Computed values

## Ba3TaTi2O9 (P4/mmm), neutral O vacancy (site 4 of 4), 30-atom cell
DFT-PBEsol results
D(E) averaged from about 0.4 eV below to about 0.4 eV above EF: 0.324 states/eV per atom

## TiTaRe2 (Fm-3m), neutral Ti monovacancy, 32-atom supercell
DFT-PBE results
D(E) averaged from about 0.4 eV below to about 0.4 eV above EF: 0.716 states/eV per atom

## CoNi3Si8 (Pm-3m), Sn-on-Si substitution, substituted fraction x = 1/16
DFT-PBE results
D(E) averaged from about 0.4 eV below to about 0.4 eV above EF: 0.237 states/eV per atom

## Si5C4Ge (I-4m2), P substituting for C (site 1 of 2), 25% P
DFT-PBEsol results
D(E) averaged from about 0.4 eV below to about 0.4 eV above EF: 0.117 states/eV per atom

## Ba3Ac (P63/mmc)
r2SCAN+D3(BJ) results
D(E) averaged from about 0.4 eV below to about 0.4 eV above EF: 1.679 states/eV per atom

## cubic copper diselenide
DFT-PBE results
D(E) averaged from about 0.4 eV below to about 0.4 eV above EF: 0.585 states/eV per atom

## Ni12Ge2AlSi (I4/mmm)
DFT-PBE results
remark: doubtful
D(E) averaged from about 0.4 eV below to about 0.4 eV above EF: 0.659 states/eV per atom
degree of spin polarisation around EF: -7.03 %

## Sr2CoMnO5 (P4/mmm)
LDA+U results
remark: doubtful
D(E) averaged from about 0.4 eV below to about 0.4 eV above EF: 0.360 states/eV per atom
degree of spin polarisation around EF: -56.84 %

## Pt2Bi3Sb (R-3)
DFT-PBEsol results
D(E) averaged from about 0.4 eV below to about 0.4 eV above EF: 0.326 states/eV per atom

## delta-tungsten mononitride (P-6m2)
optB88-vdW results
D(E) averaged from about 0.4 eV below to about 0.4 eV above EF: 0.535 states/eV per atom

## SnSi4CGe4 (Cm), neutral Ge monovacancy (site 4 of 4), 30-atom supercell
DFT-PBEsol results
D(E) averaged from about 0.4 eV below to about 0.4 eV above EF: 0.267 states/eV per atom

## Nb2Cd3P4 (P-43m), Ag-on-Cd substitution, substituted fraction x = 1/12
DFT-r2SCAN results
D(E) averaged from about 0.4 eV below to about 0.4 eV above EF: 0.547 states/eV per atom

## LaTi3Si4 (Pm), Sb-on-Si substitution (site 3 of 4), 25% Sb-doped
DFT (LDA) results
D(E) averaged from about 0.4 eV below to about 0.4 eV above EF: 0.624 states/eV per atom

## m-tantalum trisulphide, Se-on-S substitution (site 6 of 9), substituted fraction x = 1/36
DFT-r2SCAN results
D(E) averaged from about 0.4 eV below to about 0.4 eV above EF: 0.116 states/eV per atom

## rock-salt YSb (Fm-3m), Hf substituting for Y, 1 in 16
DFT-PBE results
D(E) averaged from about 0.4 eV below to about 0.4 eV above EF: 0.185 states/eV per atom

## spinel LiTi2O4 (Fd-3m), Cl substituting for O, 12.5% Cl
DFT-r2SCAN results
D(E) averaged from about 0.4 eV below to about 0.4 eV above EF: 0.476 states/eV per atom